Computed values

optB88-vdW//rev-vdW-DF2 gives cyclo[CCHCHCHCH]/NiAl(100) adsorption system (Al-terminated surface) (remark: the same calculation in rev-vdW-DF2 missed its lab check) an E_f (vs. CH4(g), H2(g)) of 4.42 eV.
r²SCAN predicts that C interstitial near the interface of SiO2 on both c-plane faces of 4H-SiC (model no. 3) (1.5 Å into the 4H-SiC from interface 1, the Si face, (0001), of 4H-SiC against SiO2, bonded to 2 C + 1 Si at charge +2, bonded to 1 C + 3 Si at charge -2, Fermi level at the VBM of 4H-SiC, against graphite) (remark: one site in one model; its depth differs with its charge; not checked against measurements) has a formation energy, charge state -1 of 6.45 eV and a formation energy, charge state -2 of 9.11 eV.
optB88-vdW//rev-vdW-DF2 gives CCHCHCC adsorbed on O-precovered Ir(211) with 3.7 O atoms per nm² (slab area 1.09 × 10⁻¹⁴ cm² per cell) (remark: the same calculation in rev-vdW-DF2 missed its lab check on clean surfaces) an E_f (vs. CH4(g), H2(g)) of 6.23 eV and an adsorption energy relative to that on the clean surface (positive = destabilized) of 0.93 eV.
optB88-vdW//rev-vdW-DF2 predicts that CH3CH(CH3)O(ads) on the mixed Si–Ti termination of C54-TiSi2(131) (unit cell edges a < b < c) (remark: the same calculation in rev-vdW-DF2 missed its lab check) has a formation energy (gas-phase references: CH4, H2O, H2) of 0.01 eV.
rev-vdW-DF2 gives adsorbed Al(CH3)2 on Al3Sc(111) (mixed Al/Sc termination, I precoverage 5.2 nm⁻²) (slab area 1.16 × 10⁻¹⁴ cm² per cell) (remark: this method missed its lab check on clean surfaces; the layer rearranges into a higher form than its reference, and a lower one may exist) a formation energy referenced to solid Al and gas-phase CH4 and H2 of 0.63 eV and an adsorption energy relative to that on the clean surface (positive = destabilized) of 0.34 eV.
optB88-vdW//rev-vdW-DF2 predicts that Al(iPr-amd) adsorbed on Al/Cu-terminated θ-CuAl2(101) (iPr-amd: N,N'-diisopropylacetamidinate) (remark: the same calculation in rev-vdW-DF2 missed its lab check) has a formation energy relative to Al(s), CH4(g), NH3(g) and H2(g) of 4.74 eV.
HSE06 (relaxed in HSE06) predicts that Cl_i in a melt-quenched a-InGaZnO4 model, dT/dt = -270 K/ps during the quench (at a site hosting a chloride anion at q = -1, Cl coordinated to two In (2.53 Å, 2.71 Å), E_F = E_C, ½Cl2 reference) (remark: a learned potential made the glass; not checked against measurements; one site in one model) has a formation energy of the defect in the -1 charge state of -1.79 eV.
r²SCAN predicts that interstitial oxygen near the SiO2-on-Si0.75Ge0.25(001) interface, Si0.75Ge0.25 strained to Si (1.2 Å into the Si0.75Ge0.25 from interface 2, bonded to 2 Si at charge 0, Fermi level at the VBM of Si0.75Ge0.25, against O2 molecules) (remark: one site in one model; not checked against measurements) has a formation energy, charge state 0 of -3.75 eV.
HSE06 (relaxed in HSE06) gives (O2)_i in a-GaZnO (Ga:Zn = 5:1) (void-adjacent sites (mean), Fermi energy at the CB minimum, w.r.t. O2 gas) (remark: a learned potential made the glass; not checked against measurements, and a related check on crystals missed; without dispersion) a formation energy of the defect in the 0 charge state of 1.17 eV, a formation energy of the defect in the -1 charge state of 0.03 eV and a formation energy of the defect in the -2 charge state of -0.88 eV.
RPBE//rev-vdW-DF2 gives BH2 adsorbed on I-precovered Mo(321) with 6.3 I atoms per nm² (slab area 1.11 × 10⁻¹⁴ cm² per cell) (remark: the same calculation in rev-vdW-DF2 missed its lab check on clean surfaces) an E_f (vs. BH3(g), H2(g)) of -1.53 eV and an adsorption energy relative to that on the clean surface (positive = destabilized) of 0.77 eV.
r²SCAN+rVV10//rev-vdW-DF2 gives AlI4 on the Al/Cu-terminated η2-CuAl(001) surface, with a the longest and b the shortest cell axis (remark: the same calculation in rev-vdW-DF2 missed its lab check; some starts fell apart, so it may be short-lived) a formation energy referenced to solid Al and gas-phase HI and H2 of -7.26 eV.
rev-vdW-DF2 gives a SiH3 adsorbate on Si-terminated CoSi2(111) bearing 9.0 Cl atoms nm⁻² (slab area 1.12 × 10⁻¹⁴ cm² per cell) (remark: this method missed its lab check on clean surfaces; the layer rearranges into a higher form than its reference, and a lower one may exist; may include a further rebuilding of the surface) an E_f (vs. SiH4(g), H2(g)) of 0.46 eV and an adsorption energy relative to that on the clean surface (positive = destabilized) of 1.34 eV.